At the r2SCAN level, a neutral Ag monovacancy in MgAgF4 [P2_1/c, No. 14] (24-atom cell, from the pure elements) shows an E_f of 3.2 eV.

At the PBEsol level, Pt7Pd2 [P-31m, No. 162] (remark: without LO-TO splitting) shows an ω_max(Γ) of 198 1/cm.

According to PBEsol, CoAuSn4(10-10) [R-3m, No. 166] (7.7 Å film) has a DOS near EF (about ±0.2 eV) of 0.606 states/eV per atom.

According to r2SCAN+SOC, the (11-20) surface of BaAuSn [P63/mmc] (9.4 Å film) has a DOS near EF (about ±0.2 eV) of 1.076 states/eV per atom.

According to r2SCAN, the (311) surface of L12 TiCo3 [Pm-3m] (4.3 Å film) (remark: doubtful) has an E_vac − EF of 4.2 eV.

According to HSEsol, Ag2Cr2TiSe6(10-10) [P-31m, No. 162] (16.3 Å film) has a computed electronic band gap of 0.4 eV.

According to HISS, VN(110) [I4_1md, No. 109] (5.6 Å film) has a valence band maximum below the vacuum level of 3.8 eV.

According to HSE06, a neutral O monovacancy (site 1 of 7) in CaCrP2O7 [P-1, No. 2] (44-atom cell) (remark: not the ground state) has a computed widest band gap in the vicinity of the Fermi level of 3.745 eV, a computed energy separation between the highest filled and lowest empty states of 3.745 eV, a net μ_spin per cell of 16 μB and a maximum spin magnetic moment on a single atom of 3.334 μB.